Simulation summary

MoCoAl<sub>2</sub> (#123) | GGA-PBE (remark: doubtful: the average over energy may be far from the value at the Fermi level itself, and can even change the other way) | density of states within about 0.2 eV of the Fermi energy: 0.617 states/eV per atom
LiAg<sub>7</sub> (#225), under uniaxial strain of -0.8% in the [110] direction | GFN1-xTB (tight binding) | V/N: 18.4 Å3/atom
hcp Cu (P63/mmc) | WC | density of states within about 0.2 eV of the Fermi energy: 0.324 states/eV per atom | average Fermi velocity: 9.655 10⁵ m/s
LuInGa2O6 (R3) | GGA-PBEsol | a: 5.247 Å | lattice constant c: 14.21 Å | volumetric mass density: 7.724 g/cm^3 | nearest-neighbor distance averaged over all atoms: 1.991 Å | shortest Lu nearest-neighbour distance: 2.131 Å | distance from Lu to its farthest first-shell neighbor: 2.269 Å
PdNiSi<sub>4</sub> (#166) | GGA-PBE | ΔE<sub>f</sub>: -0.21 eV atom⁻¹
TaNb<sub>4</sub>P<sub>5</sub> (#12) | GGA-PBEsol | V/N: 15.9 Å3/atom
NbMoS<sub>2</sub>Se<sub>2</sub> (#156) | PBE+D3(BJ) | ΔE<sub>f</sub>: -0.92 eV atom⁻¹
VNi3GeSi3 (Pm) | DFT-LDA | V/N: 12.2 Å3/atom
Zr<sub>3</sub>V<sub>3</sub>C<sub>4</sub> (#156) | PET-OMat-S (machine-learned potential) | lowest zone-center optical phonon frequency (negative if imaginary): -51.87 cm^-1
La2FeAlO6 (P4/mmm), at 20 GPa | PET-OMat-S (machine-learned potential) | V/N: 10.3 Å3/atom
NaBiTi<sub>2</sub>O<sub>6</sub> (#99) | MACE-MPA-0+D3(BJ) (machine-learned potential) (remark: doubtful: it relaxed to a cell whose proportions differ from the given one's by over 8%) | ΔE<sub>f</sub>: -2.63 eV atom⁻¹
MgCd<sub>3</sub>S<sub>2</sub>Se<sub>2</sub> (#8), ε<sub>biax</sub> = -1% in the (001) plane | PW91 | directional harmonic mean hole mass ⟨1/m<sub>h</sub>*⟩⁻¹: 0.302 mₑ | elastic strain energy: 1.071 meV atom⁻¹ | mean in-plane stress (negative in compression): -0.626 GPa